When the As–vacancy pair (As_Ge–v_Ge) in germanium (at the measured lattice, charge 0, spin 1/2, about Cs symmetry, nucleus: Ge with 4 Ge at 2.45 to 2.46 Å, 4.18 Å from the atom with the most spin) is calculated with HSE06 (remark: probably depends on the cell's size; sensitive to the k-mesh; rough, as it's sensitive to the k-mesh; the isotropic part lacks core polarization), the principal ⁷³Ge hyperfine value (smallest in size) is -4.33 MHz, the principal ⁷³Ge hyperfine value (middle in size) is -4.45 MHz and the principal ⁷³Ge hyperfine value (largest in size) is -10.6 MHz.